Crystal	Space group	Case	Theory	Substitution energy [eV]
Mg3TiRh4	P4/mmm, tetragonal	copper on the rhodium site, on 1 of 16 sublattice sites	r2SCAN+D3(BJ)	0.90